| Crystal | Theory | Al-Br distance in the transition state (breaking bond) [Å] | Magnitude of the transition state's imaginary frequency (rigid slab) [cm-1] | Net Bader charge on the adsorbate in the transition state [e] | Zero-point correction to the forward barrier [eV] |
|---|---|---|---|---|---|
| the reaction AlBrCl* → AlCl* + Br* on Al-terminated D023-ZrAl3(110) | rev-vdW-DF2 | 3.00 | 58 | -0.88 | -0.01 |